DFT results

With rev-vdW-DF2, we obtain for the (001) MnP-type palladium monosilicide surface (12.4 Å thick film) a density of electronic states g(E) within roughly 0.2 eV on either side of the Fermi level of 0.475 states/eV per atom. With DFT (PBEsol), we obtain for the (10-10) surface of HfZr2N3 (space group P-3m1) (11.1 Å film) a density of electronic states g(E) within roughly 0.2 eV on either side of the Fermi level of 0.365 states/eV per atom. Calculations on a (111) surface slab of PtIn2 (thickness ≈ 15 Å) with DFT (PBEsol) yield a density of electronic states g(E) within roughly 0.2 eV on either side of the Fermi level of 0.391 states/eV per atom. With DFT (PBEsol), we obtain for the (110) surface of NbC (space group F-43m) (10.2 Å film) a density of electronic states g(E) within roughly 0.2 eV on either side of the Fermi level of 0.482 states/eV per atom.